DFT results

We ran LAK on r²SCAN geometries on a Ga atom (bonded to 4 O; 3.56 Å from the defect) at interstitial H (charge -1; as a hydroxyl; nearest metals Zn at 2.5 Å, Zn at 2.5 Å, Zn at 3.2 Å, Ga at 3.6 Å and In at 3.6 Å) in InGaZnO4 in a low-density amorphous state at 4.75 g/cm³ (remark: such values missed their lab check; a learned potential made the glass; metals trap two of the electrons, and in HSE06 such forms are almost never as stable as charge +1; the sign means little, as η is near 1) and found that its C_Q(⁷¹Ga) is -13.7 MHz.